Simulation summary

Task: estimate the DFT (PBEsol) result for P substituting for C (site 3 of 5) in SnSi4C5 (P3m1) (1 in 20).
Answer: lattice constant a 3.207 Å, lattice constant c 13.15 Å, mean distance from the doped site to its 4 nearest neighbours 2.191 Å and change in volume per atom 2.846 %

Q: What does rev-vdW-DF2 give for Sb substituting for Se in Mo2SeTe3 (P-6m2) (1 in 6)?
A: The lattice constant a is 3.495 Å, the lattice constant c is 27.36 Å, the mean distance from the doped site to its 3 nearest neighbours is 2.779 Å and the change in volume per atom is 0.174 %.

Q: What does DFT (PBE) give for Ta<sub>2</sub>NbN<sub>3</sub> (P-6)?
A: The lattice constant a is 5.232 Å and the lattice constant c is 2.923 Å.

Q: What does PBE+D3(BJ) give for ZrSnS<sub>4</sub> (P2/m)?
A: The lattice constant a is 5.732 Å, the lattice constant b is 3.644 Å, the lattice constant c is 6.411 Å, the density is 4.196 g/cm³, the mean distance to the nearest neighbour is 2.558 Å and the β of the conventional cell is 92.00 °.